Simulation summary

Formula  Space group  Method  Remark  Heat of formation [eV/atom]
Os3As2  P-3m1  DFT-PBEsol  -  0.48
Zn3InGaS6  R3m  DFT-PBEsol  doubtful: the cells may differ in a second way, such as a distortion that only some of them made, so their differences needn't come from the stated change  -0.69
La4Pt4SbP3  Imm2  DFT-PBEsol  -  -1.33
PbAtI  Cm  BEEF-vdW  -  -0.86
MgLu2SiO6  I4/m  MACE-MPA-0 (machine-learned potential)  -  -3.24
Ba2Cu2HfSe3S2  C2/m  MACE-MPA-0 (machine-learned potential)  -  -1.34
RbVN2  Fd-3m  hybrid DFT (HSE06)  -  -0.80
Cd2Cu2SiGe  P-6m2  DFT (r2SCAN)  doubtful: it relaxed to a cell whose proportions differ from the given one's by over 8%  0.24